First-principles data

Ca$_{20}$Si$_{8}$O$_{42}$C$_{3}$ (P1) / DFT-r2SCAN / formation energy: -3.1 eV/atom
Nb$_{2}$TeBr$_{3}$ (C2/m) / r²SCAN+D4 / formation energy: -0.9 eV/atom
bismuth sesquioxide (P$\bar{1}$) / DFT-r2SCAN / formation energy: -1.3 eV/atom [expt.: Bi2O3 (P21/c): formation enthalpy -578.2 kJ/mol (298 K)]
Be$_{3}$Cu$_{2}$Ni$_{4}$Si$_{3}$ (P$\bar{3}$m1) / DFT-r2SCAN / formation energy: -0.4 eV/atom
Pd$_{3}$Ni$_{3}$Hf$_{2}$ (P3m1) / DFT-r2SCAN / formation energy: -0.6 eV/atom
Tc$_{4}$ScGe$_{2}$ (Pnnm) / DFT-PBEsol / formation energy: -0.4 eV/atom
Zn$_{14}$Ni$_{2}$Si$_{17}$P$_{31}$ (P2) / r²SCANh / formation energy: -0.4 eV/atom
In$_{2}$AgLiSe$_{4}$ (P2/m) / r²SCAN+rVV10 / formation energy: -0.7 eV/atom
KZr2Ir3Pd2Al2SbAs (P3m1) / DFT-r2SCAN / formation energy: -0.9 eV/atom
Rb2UO2Cl4·2H2O (P-1) / r²SCAN+rVV10 / formation energy: -2.0 eV/atom
dicopper selenide (C2/c) / DFT-r2SCAN / formation energy: 0.0 eV/atom [expt.: Cu2Se (α): formation enthalpy -0.205 eV/atom (298.15 K, direct synthesis calorimetry)]
Ga$_{4}$Cu$_{2}$O$_{7}$ (C2/m) / r²SCAN+U / formation energy: -1.8 eV/atom
PtMn$_{3}$B$_{4}$ (Pmmm) / DFT-r2SCAN / formation energy: -0.4 eV/atom
Ti22Ta2O49 (Pmm2) / r²SCAN+U / formation energy: -3.3 eV/atom
Ga$_{2}$ZrGe (Cmcm) / DFT-r2SCAN / formation energy: -0.4 eV/atom
SnPt$_{5}$CsTe$_{2}$ (P4/mmm) / DFT-r2SCAN / formation energy: -0.5 eV/atom
MoMn2FeSn8 (P422) / DFT-r2SCAN / formation energy: 0.1 eV/atom
Sr4Ce4O11(O2) (Pm) / r²SCANh / formation energy: -3.3 eV/atom
Pt$_{5}$Cs$_{6}$ (R$\bar{3}$) / DFT-r2SCAN / formation energy: -0.2 eV/atom
Ti$_{2}$ScZn$_{6}$O$_{4}$N$_{5}$ (Cmc2$_{1}$) / DFT-HSE06 / formation energy: -1.3 eV/atom
Ni4Ge3P9 (R-3) / DFT-r2SCAN / formation energy: -0.3 eV/atom
FeMg$_{3}$O$_{4}$ (I4/mmm) / r²SCAN+U / formation energy: -2.6 eV/atom
PbS$_{3}$ (P$\bar{4}$2$_{1}$m) / rev-vdW-DF2 / formation energy: -0.2 eV/atom
Ti4Sb2Se3S8 (P-1) / r²SCAN+rVV10 / formation energy: -1.1 eV/atom
Pr3NiTe (P21/m) / r²SCAN+rVV10 / formation energy: -0.8 eV/atom
Th3MnSi5 (Fdd2) / DFT-r2SCAN / formation energy: -0.6 eV/atom
Ga$_{2}$ZnOs$_{2}$ (I4/mmm) / DFT-r2SCAN / formation energy: 0.1 eV/atom
Y2HfN2 (P63/mmc) / DFT-r2SCAN / formation energy: -1.4 eV/atom
Na2CdTe2 (Ibam) / r²SCAN+rVV10 / formation energy: -0.9 eV/atom
Zr$_{2}$KO$_{2}$N (R3m) / DFT-r2SCAN / formation energy: -2.5 eV/atom
Bi10Ge4O23 (P1) / DFT-r2SCAN / formation energy: -1.5 eV/atom
V2O5 (P4122) / DFT-HSE06 / formation energy: -2.4 eV/atom [expt.: V2O5 (Pmmn): formation enthalpy -373 kcal/mol (298 K)]